Calculated properties

WMoS2Se2 (space group Cm), +1.6% uniaxial strain along [010], other dimensions held / PET-MAD-S 1.6+D3(BJ) (machine-learned potential) / ΔE vs. the undeformed cell 3.000 meV/atom / applied uniaxial stress (σ > 0 for tension) 3.162 GPa
B1 CdTe / r2SCAN / DOS(E_F) 0.401 states/eV per atom / average Fermi velocity 4.609 10⁵ m/s